Simulation summary

HSE06 on r²SCAN geometries run on a-InGaZnO4 (cooling rate 3 K/ps), O atom (bonded to 1 In, 1 Ga and 2 Zn; 3.16 Å from the defect) at interstitial H (charge -1; as a hydroxyl; nearest metals Ga at 2.6 Å, Ga at 2.6 Å, Zn at 3.1 Å, Zn at 3.1 Å and Zn at 3.2 Å) (remark: such values missed their lab check; a learned potential made the glass; metals trap two of the electrons, and in HSE06 such forms are almost never as stable as charge +1; includes a lasting rearrangement of the glass) finished: C_Q (e²qQ/h) of ¹⁷O = 2.06 MHz